Computed values

rock-salt TaC (space group Fm-3m)
functional: PBEsol
N(E) within ~0.4 eV of E<sub>F</sub>: 0.313 states/eV per atom

Pd<sub>2</sub>PtAu<sub>2</sub>Ag (space group Amm2, #38)
functional: WC
N(E) within ~0.4 eV of E<sub>F</sub>: 0.597 states/eV per atom

MoGeSi (space group I4mm, #107)
functional: LDA
N(E) within ~0.4 eV of E<sub>F</sub>: 0.198 states/eV per atom

TaMoSe<sub>3</sub>Te (space group P3m1, #156), Sb<sub>Se</sub> (site 2 of 3), 16.7% Sb
functional: MS2
N(E) within ~0.4 eV of E<sub>F</sub>: 0.383 states/eV per atom

NbCo<sub>2</sub>Al (space group P4/mmm, #123), Al<sub>Nb</sub><sup>0</sup>, 32-atom cell
functional: LDA
N(E) within ~0.4 eV of E<sub>F</sub>: 0.798 states/eV per atom

Ti<sub>3</sub>Ag (space group Imm2, #44)
functional: r2SCAN
N(E) within ~0.4 eV of E<sub>F</sub>: 1.292 states/eV per atom

LaIrP (space group I41md), As substituting for P, 1 in 10
functional: PBE
N(E) within ~0.4 eV of E<sub>F</sub>: 0.603 states/eV per atom

delta-MoN (space group P63mc), neutral N interstitial, 32-atom cell
functional: revPBE
N(E) within ~0.4 eV of E<sub>F</sub>: 0.428 states/eV per atom

Hf2ZrTiN4 (space group Cmmm), O substituting for N (next to 4 Hf, 1 Ti and 1 Zr), 6.25% O
functional: PBE
N(E) within ~0.4 eV of E<sub>F</sub>: 0.352 states/eV per atom

ordered Hf<sub>0.75</sub>Zr<sub>0.25</sub>N (space group Pm-3m, #221), V<sub>Hf</sub><sup>0</sup>, 32-atom cell
functional: PBE
N(E) within ~0.4 eV of E<sub>F</sub>: 0.289 states/eV per atom

1T-TaSe<sub>2</sub> (space group P-3m1, #164), P<sub>Se</sub>, under -3% of biaxial strain in the (0001) plane, 5.56% P
functional: PBE+D3(BJ)
N(E) within ~0.4 eV of E<sub>F</sub>: 0.396 states/eV per atom

TaSnSe<sub>4</sub> (space group P2/m, #10), V<sub>Se</sub><sup>0</sup> (next to 1 Sn and 2 Ta), 24-atom cell
functional: LDA
N(E) within ~0.4 eV of E<sub>F</sub>: 0.360 states/eV per atom

NbW<sub>2</sub>MoSe<sub>8</sub> (space group P-6m2, #187)
functional: rev-vdW-DF2
N(E) within ~0.4 eV of E<sub>F</sub>: 0.217 states/eV per atom

ordered NiGe<sub>0.5</sub>Si<sub>0.5</sub> (space group Pmc2<sub>1</sub>, #26)
functional: PBE
N(E) within ~0.4 eV of E<sub>F</sub>: 0.311 states/eV per atom

FeB-type TiSi (space group Pnma), neutral Ti vacancy, 32-atom cell
functional: PBEsol
N(E) within ~0.4 eV of E<sub>F</sub>: 0.500 states/eV per atom

Hf5NbCN5 (space group P3m1), Ti substituting for Hf (site 4 of 5), 1 in 15
functional: r²SCAN+D3(BJ)-ATM
N(E) within ~0.4 eV of E<sub>F</sub>: 0.300 states/eV per atom